crystal	system	theory	remark	result
a-In-Zn-O (cation ratio In:Zn = 5:1)	102 O atoms, quenched sample no. 3, free of defects	r²SCAN	such values missed their lab check; a learned potential made the glass	avg. ¹⁷O QCC magnitude (C_Q, all sites) 2.86 MHz; ⟨abs(C_Q)⟩ of ¹⁷O over the 27 sites with 3 metal–O bonds each 4.29 MHz; ⟨abs(C_Q)⟩ of ¹⁷O over the 73 sites with 4 metal–O bonds each 2.34 MHz
a-In-Zn-O (cation ratio In:Zn = 2:1)	96 O atoms, quenched sample no. 8, free of defects	r²SCAN	such values missed their lab check; a learned potential made the glass	avg. ¹⁷O QCC magnitude (C_Q, all sites) 2.83 MHz; ⟨abs(C_Q)⟩ of ¹⁷O over the 23 sites with 3 metal–O bonds each 4.49 MHz; ⟨abs(C_Q)⟩ of ¹⁷O over the 73 sites with 4 metal–O bonds each 2.31 MHz
amorphous In-Ga-Zn oxide (In:Ga:Zn = 3:2:1)	102 O atoms, defect-free, quenched sample 7	r²SCAN	such values missed their lab check; a learned potential made the glass	avg. ¹⁷O QCC magnitude (C_Q, all sites) 3.71 MHz; ⟨abs(C_Q)⟩ of ¹⁷O over the 51 sites with 3 metal–O bonds each 4.81 MHz; ⟨abs(C_Q)⟩ of ¹⁷O over the 51 sites with 4 metal–O bonds each 2.61 MHz